Computed values

formula	space group	system	method	calculated band gap [eV]	observed
Na2ZnSi2O6	Fdd2, no. 43	+1.5% axial strain in the [010] direction	DFT (PBE)	3.85	-
zinc indium selenide	Fd-3m, no. 227	lattice parameters set to ZnIn2S4 values	DFT (PBEsol)	0.91	unstrained ZnIn2Se4 (defect chalcopyrite, I-4): band gap = 1.82 eV (298 K)
ordered Sc0.5In0.25Al0.25N	I-4m2, no. 119	+0.8% (100) biaxial strain	PBE0	3.29	-
ZrMoO5	I4mm, no. 107	-	r2SCAN meta-GGA	1.24	-